Simulation summary

1. triclinic TaLa₂LiS₄O₂ [P1, #1]: r2SCAN+D3(BJ)-ATM hole conductivity effective mass (directional harmonic mean) 0.818 mₑ
2. tetragonal Pt₅PdCo₂ [I4/mmm, #139], +2.4% uniaxial strain along [001], other dimensions held: HISS average DOS within approximately ±0.2 eV of the Fermi level 0.435 states/eV per atom, spin polarisation of the electronic states near the Fermi level -27.64 %, largest on-site spin moment 2.603 μB, axial stress under uniaxial loading (tensile positive) 6.522 GPa
3. monoclinic ordered Hf₀.₅Ti₀.₅Si₂ [C2/m, #12]: r2SCAN+SOC (remark: doubtful: it includes the strain energy of another functional's geometry) formation energy from the elements -0.30 eV atom⁻¹
4. hexagonal sodium hexafluorohafnate [P6̄2m, #189]: PET-MAD-S 1.6 (machine-learned potential) (remark: without LO-TO splitting) highest Γ-point phonon frequency 522 1/cm
5. monoclinic HgHf₂I₂Br₂ [C2/m, #12]: r2SCAN+rVV10 (remark: doubtful) electron effective mass 0.58 mₑ
6. cinnabar mercury telluride, +1.2% shear strain between [11-20] and [0001]: hybrid DFT (HSE06) calculated band gap 1.30 eV; vs experimental value: unstrained HgTe (F-43m): band gap 0.0 eV (300 K)
7. MgCd3S4 [R3m]: MS1 volume per atom 25.0 Å3/atom
8. orthorhombic ordered Zn₀.₄Cd₀.₆S₀.₂Se₀.₈ [Imm2, #44]: DFT (PBEsol) isotropic aggregate VS 1.931 km s⁻¹, Debye temperature derived from elastic moduli 220.9 K